Calculated properties

1. SrSiO3 (space group Pm-3m), -1.6% uniaxial strain along [110]: AM05 calculated minimum direct band gap 3.619 eV
2. CdO (space group I4/m), +2.4% uniaxial strain along [100]: r2SCAN calculated minimum direct band gap 0.589 eV; vs experimental value: unstrained CdO (Fm-3m): smallest direct gap 2.3 eV (approximate)
3. CsKZn2P2 (space group P-3m1): r2SCAN calculated minimum direct band gap 1.189 eV
4. Cu2CdSiSSe3 (space group Cm), +1.6% uniaxial strain along [100]: LDA calculated minimum direct band gap 0.475 eV